Formula & Space group & System & Theory & Remark & E$_{seg}$ per Ge atom (bulk → relaxed cleavage surface, negative values weaken cohesion) [eV] & Relative change in relaxed cleavage energy compared with the pristine crystal [%] \\
\hline
Co (cobalt metal) & P6$_{3}$/mmc & cleavage fracture on a (0001) plane decorated with Ge_Co substitutional defects, 4.78 Ge atoms/nm² (1 per 4 primitive surface cells), charge-neutral supercell, cleaved between atomic layers 1.98 Å apart & RPBE on rescaled PBEsol geometries & the same calculation in PBEsol missed its lab check & -1.07 & -20.6 \\